DFT results

Ti₅AlPb₂ (space group I4/mcm), (1 0 1)-oriented surface, 6.9 Å film by HSE06 hybrid DFT → density of states N(E) averaged over approximately EF ± 0.2 eV 0.542 states/eV per atom
FeSbTe (space group Pnma) by DFT (PBEsol) (remark: not the ground state) → density of states N(E) averaged over approximately EF ± 0.4 eV 1.059 states/eV per atom, spin polarization near the Fermi level -55.53 %, highest Γ-point phonon frequency of the simulation cell 253.7 1/cm, largest local spin magnetic moment μ_spin 2.283 μB
K₂BC₃N₃ (space group Fdd2), (0 1 0)-oriented surface, 10.0 Å film by HSE06 hybrid DFT → calculated direct band gap 3.158 eV
In4AlP2As3 (space group Cm), (010) surface, 6.3 Å film by HISS → CBM depth below vacuum 4.46 eV